DFT results

With rev-vdW-DF2, we obtain for the reaction Ta(N(CH3)2)2(NH)* → Ta(N(CH3)2)(NH)* + N(CH3)2* on N-terminated ε-TaN(10-11) a Ta-N distance in the transition state (breaking bond) of 3.48 Å, a magnitude of the transition state's imaginary frequency (rigid slab) of 78 cm-1, a net Bader charge on the adsorbate in the transition state of -0.68 e and a zero-point correction to the forward barrier of -0.05 eV.